Compound  Symmetry  System  Theory  Remark  Surface energy γ [J/m²]
BaSr2Mg2Cu2As2P2(11-23) surface  No. 147  -  r²SCAN  -  0.67
Ca3SbN(10-10) surface  No. 194  -  r²SCAN  may be polar  0.95
Y8AgIn7O24(0 1 1) surface  No. 2  -  r²SCAN  -  1.22
Co5SiB2(1 1 2) surface  No. 140  -  r²SCAN  -  2.36
Zn15Hf16RuO48(1 -1 1) surface  No. 1  -  r²SCAN  perhaps lowered by a distortion  1.63
Hf2OsTl(1 0 2) surface  No. 123  -  r²SCAN  -  1.44
Sr3Sn4Se  I4/mcm  (100) surface  r2SCAN+rVV10  perhaps lowered by a distortion  0.75
Sc13Ru7IrPt6Si(2 1 -3) surface  No. 1  -  r²SCAN  -  1.91
BaPd2Si2  P4/mmm  (101) surface  r²SCAN  -  0.89
IrGe(1 0 1) surface  No. 62  -  r²SCAN  -  1.76
Y5SiSe4(1 0 5) surface  No. 71  -  r²SCAN  -  0.64
Re2Si3(1 1 0) surface  No. 139  -  r²SCAN  -  1.95
Mg2NiRhSb2(1 0 0) surface  No. 115  spin polarization neglected  r²SCAN  -  1.07
CsRb2SeF(0 1 0) surface  No. 33  -  r²SCAN  perhaps lowered by a distortion  0.20
Pd5Tl3(10-10) surface  No. 164  -  r²SCAN  -  0.81
MnAs2  Pnnm  (100) surface  r²SCAN  -  1.09